DFT results

Cr3Te4 (C2/m), (001) surface by r2SCAN -> γ_surf 0.25 J/m^2
Ta₄Mn₅CoAl₂ (No. 12), (201̄) surface by r2SCAN -> γ_surf 2.64 J/m^2
CdBr₃Cl₂ (No. 2), (101̄) surface by r²SCAN+rVV10 (remark: may be polar) -> γ_surf 0.31 J/m^2
Nb₃In (No. 223), (110) surface by r2SCAN -> γ_surf 2.08 J/m^2
fluorite CdF₂, (110) surface by r2SCAN -> γ_surf 0.62 J/m^2
PbHfF₆ (No. 67), (201) surface by r2SCAN -> γ_surf 0.39 J/m^2
LaHg2 (P63/mmc), (10-12) surface by r2SCAN -> γ_surf 0.80 J/m^2
Hf₄Ir₃Cu (No. 6), (112̄) surface by r2SCAN -> γ_surf 1.89 J/m^2
La₃Mg₄Sb₅O₂₁ (No. 5), (301) surface by r²SCAN+U (remark: may be polar) -> γ_surf 1.41 J/m^2
TiW₂Co (No. 225), (211) surface by PBEsol -> γ_surf 2.73 J/m^2
Ni₅SiB₂ (No. 140), (112) surface, non-spin-polarized by r2SCAN -> γ_surf 2.06 J/m^2
ZrNb₃Mn₄Si₄ (No. 6), (201̄) surface by r2SCAN -> γ_surf 2.46 J/m^2
KSb (No. 14), (101) surface by r2SCAN -> γ_surf 0.19 J/m^2
HfSb (No. 198), (201) surface by r2SCAN -> γ_surf 1.24 J/m^2
CrMoO₃ (No. 147), (0001) surface by r²SCAN+U -> γ_surf 1.71 J/m^2
BaIn₂Sb₂ (No. 166), (101̄4) surface by r²SCAN+rVV10 -> γ_surf 0.45 J/m^2
Y₃Rh₂Sb₃ (No. 63), (010) surface by r2SCAN -> γ_surf 0.76 J/m^2
AgMn₄AsTe₃ (No. 25), (010) surface by r²SCAN+rVV10 -> γ_surf 0.67 J/m^2
BaPtI4 (I4/mcm), (100) surface by r2SCAN -> γ_surf 0.19 J/m^2
NaBaAs (No. 194), (101̄1) surface by r2SCAN (remark: may be polar) -> γ_surf 0.64 J/m^2
YCoSi (No. 194), (101̄3) surface by r2SCAN -> γ_surf 1.49 J/m^2
MnCoIrSi (No. 216), (111) surface by r²SCAN+rVV10 -> γ_surf 2.61 J/m^2
Ta₄CrSi₃ (No. 140), (102) surface by r2SCAN -> γ_surf 2.68 J/m^2
CaCeEuYBi₂Au₂O₁₂ (No. 1), (100) surface by PBEsol -> γ_surf 0.75 J/m^2